Computed values

r2SCAN meta-GGA gives Dy2Hf2Mo7O28 (space group C2/c) a formation energy from the elements of -2.64 eV per atom.